The Li_{Sn} defect in Nb2TiSnS8 (#5) (substituted fraction x = 1/4) was studied in HSE06+D3(BJ), where its D(E) averaged from about 0.4 eV below to about 0.4 eV above E_F equals 0.215 states/eV per atom.
Fe2BaF8 (#5) was studied in DFT-PBEsol, where its max. atomic spin moment m_s equals 3.923 μB.
Within DFT-HSE06, the N_{O} defect (next to 4 In) in AlIn3O6 (#187) (substituted fraction x = 1/18) (remark: doubtful: it includes the strain energy of another functional's geometry) is found to have a ΔE_sub of 5.3 eV.
Within DFT-PBEsol, the Al_{In} defect in InNi3 (#194) (substituted fraction x = 1/6) is found to have a D(E) averaged from about 0.4 eV below to about 0.4 eV above E_F of 1.149 states/eV per atom, a spin polarisation near the Fermi level of -18.46 % and a max. atomic spin moment m_s of 0.181 μB.
The Fe_{Hf}⁰ defect in Ir3FeHf4 (#139) (calculated in a cell of 32 atoms) was studied in DFT-PBEsol, where its D(E) averaged from about 0.4 eV below to about 0.4 eV above E_F equals 0.730 states/eV per atom, its spin polarisation near the Fermi level equals -1.58 %, its total magnetization of the cell equals 8.702 μB and its max. atomic spin moment m_s equals 3.044 μB.
BiZnCu (#216) was studied in DFT-r2SCAN, where its D(E) averaged from about 0.4 eV below to about 0.4 eV above E_F equals 0.305 states/eV per atom.
Within DFT-r2SCAN, the Fe_{Al}⁰ defect in Al3Fe5 (#229) (32-atom host supercell, Al-rich regime) is found to have an E_form of 0.2 eV.
Within DFT-r2SCAN, the H_{i}⁰ defect in ZnCd2Mg3S6 (#156) (supercell size: 48 atoms, reference: pure elements) is found to have an E_form of 2.4 eV.
Within HSEsol, Ti3Nb3Ta2C6 (Pm) is found to have a theoretical band-gap energy of 0.0 eV.
Within HSE06+D3(BJ), an atomically thin sheet of WZrPdSe6 (#8) (2-layer slab) (remark: doubtful) is found to have a work function Φ of 5.7 eV.
Within DFT-PBEsol, the (110) facet of AgCoTi4 (#123) (d_slab = 8.3 Å) is found to have a work function Φ of 4.0 eV.
The V_{Mn}⁰ defect in MnCr5Si2 (#115) (supercell size: 32 atoms, reference: pure elements) was studied in optB88-vdW (remark: doubtful: it includes the strain energy of another functional's geometry), where its E_form equals 2.0 eV.